baddeleyite-type HfO<sub>2</sub>, (F<sub>O</sub>–S<sub>O</sub>) defect complex, charge 0, spin 1/2, on the O site with 3 Hf at a mean 2.08 Å and the O site with 3 Hf at a mean 2.08 Å, about C1 symmetry, nucleus: S with 4 Hf at 2.40 to 3.03 Å, 1 F at 2.63 Å and 2 O at 2.73 to 2.75 Å, part of the defect, 2.4 Å from the atom with the most spin by PBEsol on HSE06 geometries (remark: this charge is never the stable one; the isotropic part lacks core polarization) → ³³S Fermi contact hyperfine coupling -2.66 MHz, b(³³S) [A∥ = a + 2b] 0.52 MHz